{"formula": "tetragonal BaTiO3", "sg": "P4mm", "case": "As on O's site, on the 1b site with 2 Ti neighbours at a mean 2.05 Å", "xc": "r2SCAN meta-GGA", "remark": "the perfect host is probably unstable at 0 K; this charge state isn't settled", "QTAIM charge of the As atom with the defect in the +1 charge state [e]": -0.33}
{"formula": "tungstenite (WS2)", "sg": "P63/mmc", "case": "As-for-W substitution (AsW)", "xc": "r2SCAN+rVV10", "QTAIM charge of the As atom with the defect in the 0 charge state [e]": 0.78, "QTAIM charge of the As atom with the defect in the -1 charge state [e]": 0.80}
{"formula": "ZrHfO4", "sg": "Cmmm", "case": "As-for-Hf substitution (AsHf)", "xc": "r2SCAN meta-GGA", "QTAIM charge of the As atom with the defect in the +1 charge state [e]": 2.80, "QTAIM charge of the As atom with the defect in the -1 charge state [e]": 1.85}